Computed values

Within r²SCAN, CCoCuSc<sub>2</sub> (P4/mmm) is found to have a quadrupole coupling size (Co) of 86.9 MHz, a highest NQR line (Co) of 18.6 MHz, a field gradient Vzz (Cu) of -0.22 ×10²¹ V/m², a field gradient's asymmetry (Cu) of 0.00, a quadrupole coupling size (Cu) of 1.15 MHz and a highest NQR line (Cu) of 0.575 MHz.